Computed values

Calculations on the (001) facet of Ti5Mn4Fe (space group P4/mmm) (outermost layer Ti, subsurface Mn, Ti and Fe) with r2SCAN yield an electron work function of 3.56 eV.
With r2SCAN, we obtain for the (110) facet of Mo4Co2C (space group Fd-3m) (outermost layer Mo3Co2C, subsurface Co) an electron work function of 4.20 eV.